{"compound": "trigonal MgCdZn4O6", "space_group": "No. 143", "method": "LAK", "calculated direct band gap [eV]": 1.567}
{"compound": "orthorhombic Y3TaO7", "space_group": "No. 63", "system": "-2% biaxial strain in the (010) plane", "method": "HSE06 hybrid DFT", "calculated direct band gap [eV]": 5.029}
{"compound": "Cs3K3H4F2", "space_group": "C2", "method": "HSE06 hybrid DFT", "calculated direct band gap [eV]": 4.063}
{"compound": "LaTlSeTe", "space_group": "R3m", "method": "BLYP", "calculated direct band gap [eV]": 2.011}